Simulation summary

[Boltzmann equation in r2SCAN+U] spinel cobalt(II) chromite in Fd-3m (remark: without scattering by spins): ratio of maximum to minimum directional lattice thermal conductivity at 300 K from the Boltzmann transport equation with r2SCAN+U = 1.00, κ_lat along the lowest-conductivity axis (T = 300 K, BTE, r²SCAN+U) = 54.14 W/m-K, isotropically averaged lattice contribution to the thermal conductivity at 300 K (DFT+U, r2SCAN functional) = 54.1 W/m-K
[r2SCAN+U] rhombohedral CrTiN2 in R-3m: mass density = 5.71 g/cm3, formation energy with respect to competing phases = 23 meV per atom, density of states at the Fermi level = 0.25 per eV per atom
[r2SCAN+rVV10, with independent particles] Cu2HgSnTe3Se in Cm: extinction coefficient k of the film at 365 nm = 1.73, film n at 365 nm = 3.03
[DFT-r2SCAN] Ba2InNbO6 in Fm-3m: mass density = 6.70 g/cm3, formation energy with respect to competing phases = -61 meV per atom, crystal binding energy relative to isolated atoms = 5.88 eV atom⁻¹
[DFT-r2SCAN] hexagonal Sc2BiSe in P63/mmc, (10-10) facet: γ_surf = 0.73 J m-2
[DFT-HSE06] monoclinic Ca2BiF in P21/c: mean atomic volume = 26.5 Å3/atom
[DFT-r2SCAN] orthorhombic Ca3CdO4 in Imm2: elastic shear modulus = 32 GPa, elastic modulus = 87 GPa
[DFT-r2SCAN] beta-gallium sesquioxide: computed energy gap = 3.02 eV; vs observed: band gap = 4.8 eV
[Meep, on r2SCAN with the gap of HSE06] monoclinic Cu2HgO4 in C2/m: extinction ratio of the wire grid at 365 nm = 13.6 dB, wire-grid polarizer transmittance at 365 nm = 76 %
[DFT-r2SCAN] trigonal Ce3SbSe2 in P-3m1: mean atomic volume = 29.7 Å3/atom
[DFT-PBEsol] monoclinic Ni2GaS3 in Cc: enthalpy of formation = -0.50 eV atom⁻¹
[PBEsol, with HSE06's band energies] tetragonal BeSnP2 in I-42d: hole weighted mobility μw (mobility × DOS mass^(3/2)) = 130 cm² V⁻¹ s⁻¹, ab-plane hole mobility μh for tetragonal, trigonal or hexagonal symmetry = 440 cm² V⁻¹ s⁻¹
[DFT-r2SCAN] monoclinic Ag2GeTeS2 in Cc: elastic shear modulus = 13 GPa, elastic modulus = 37 GPa
[r2SCAN+rVV10] rhombohedral Mg4TeS3 in R3m, (11-23) facet: γ_surf = 0.70 J m-2
[r2SCAN, intrinsic part, bands filled at 300 K] Ta2AlC MAX phase: spin-Hall conductivity (SHC) at the r²SCAN level = -429 ħ/e S/cm, SHC for spin along the spin-current direction (r2SCAN) = 91 ħ/e S/cm
[optB86b-vdW] AgS in C2/m: mean atomic volume = 20.8 Å3/atom
[Boltzmann equation in the hybrid HSE06] tetragonal Ga4GeSb2Te in I-4, temperature: 300: orientation-averaged phonon thermal conductivity at 300 K calculated with the HSE06 hybrid functional = 12.75 W/m-K, smallest eigenvalue of κ_lat (HSE06, phonon BTE, T = 300 K) = 11.26 W/m-K, highest-to-lowest directional ratio of lattice thermal conductivity κl at 300 K obtained by solving the BTE with HSE06 = 1.20, phonon ⟨Γ/ω⟩ at 300 K (HSE06, BTE) = 0.73 %, ratio of coherences' conductivity κC to total lattice thermal conductivity at 300 K (Boltzmann equation, HSE06) = 0.67 %
[r2SCAN+rVV10] monoclinic La4Sb3S in P2/c: enthalpy of formation = -1.73 eV atom⁻¹
[r2SCAN+rVV10] BiInSe3 in P21/m: κL along a at 300 K (BTE, r2SCAN) = 0.87 W/m-K, phonon thermal conductivity along b at 300 K from r²SCAN Boltzmann transport calculations = 1.40 W/m-K, lattice thermal conductivity along the c axis at 300 K (BTE, r2SCAN) = 0.94 W/m-K, κ-weighted median phonon MFP (r2SCAN, BTE, 300 K) = 18.3 nm, directionally averaged lattice thermal conductivity κl at 300 K for a monoisotopic composition (Peierls–Boltzmann equation, r2SCAN) = 1.07 W/m-K, τ_4ph⁻¹/τ_tot⁻¹ for heat-carrying modes (r2SCAN-BTE, T = 300 K) = 8.0 %
[DFT-r2SCAN] Cu5Ag4 in I4/mmm: enthalpy of formation = 0.05 eV atom⁻¹
[DFT-r2SCAN] YAl2Si2 in P-3m1: elastic shear modulus = 46 GPa, elastic modulus = 117 GPa
[DFT-r2SCAN] Hf4AlP in I422, (112) surface: γ_surf = 2.19 J m-2
[DFT-HSE06] monoclinic Ba2YBiO6 in C2/m: total magnetic moment per atom = 0.00 μB per atom
[DFT-r2SCAN] LiTlZnSe2 in P3m1: enthalpy of formation = -0.88 eV atom⁻¹
[DFT-r2SCAN] TiCrRh2B2 in P-62m (remark: the magnetic order is undecided): total magnetic moment per atom = 0.12 μB per atom
[DFT-r2SCAN] cubic V6AlSn in Pm-3: mean atomic volume = 15.1 Å3/atom
[DFT-HSE06] rhombohedral Sb8Te9 in R-3m: computed energy gap = 0.00 eV
[DD-r2SCANH with spin-orbit coupling] trigonal Mg3SeS2 in P-3m1: excess of the smallest direct bandgap over the fundamental bandgap at the DD-r2SCANH level = 1.00 eV
[Boltzmann equation in the hybrid HSE06] monoclinic In2Te2S in Cc, temperature: 300: orientation-averaged phonon thermal conductivity at 300 K calculated with the HSE06 hybrid functional = 2.39 W/m-K, smallest eigenvalue of κ_lat (HSE06, phonon BTE, T = 300 K) = 1.99 W/m-K, highest-to-lowest directional ratio of lattice thermal conductivity κl at 300 K obtained by solving the BTE with HSE06 = 1.60, phonon ⟨Γ/ω⟩ at 300 K (HSE06, BTE) = 1.98 %, ratio of coherences' conductivity κC to total lattice thermal conductivity at 300 K (Boltzmann equation, HSE06) = 2.36 %
[Eliashberg theory (on r2SCAN's linear response, with PBEsol's spin-orbit correction)] monoclinic La2PtSi2 in C2/m: Sommerfeld constant from r2SCAN with any spin-orbit coupling correction included = 6.33 mJ/(mol K²), Tc (anisotropic Eliashberg, r2SCAN, any SOC correction included) = 0.2 K, electron-phonon coupling constant λ = 0.39, isotropic Eliashberg Tc = 0.2 K, r2SCAN London penetration depth λL in the clean limit, including any SOC correction = 141 nm, r2SCAN superconducting coherence length in the clean limit, including any spin-orbit correction = 1301 nm
[DFT-HSE06] tetragonal DyPaO4 in P4/mmm (remark: 4f levels left out): computed direct gap Eg^dir = 4.36 eV, computed band gap in the presence of spin-orbit coupling = 3.97 eV
[DFT-r2SCAN] tetragonal Rb2HgSnTe4 in I-42m: κL along the highest-κ direction at 300 K (r2SCAN, BTE) = 0.83 W/m-K